Simulation summary

crystal	case	functional	remark	core-level In 3d binding-energy shift (relative to its element's mean in the defect-free film) [eV]
low-density a-InGaZnO₄ (ρ = 4.75 g/cm³)	In atom (with a share of the trapped electrons; neighbours O at 2.28 and 2.30 Å; nearest metal Zn at 3.39 Å; 3.65 Å from the defect) at an O vacancy holding one H (charge -1; as H on metal; the missing O was bonded to 2 In and 1 Ga; nearest metals Ga at 1.6 Å, In at 2.3 Å, Ga at 3.3 Å, In at 3.6 Å and In at 3.7 Å)	HSE06 ΔSCF on r2SCAN geometries	not checked against measurements; a learned potential made the glass; metals trap two of the electrons, and in HSE06 such forms are almost never as stable as charge +1; without the cell's charged background, about 0.2 eV higher per unit of positive charge	-0.14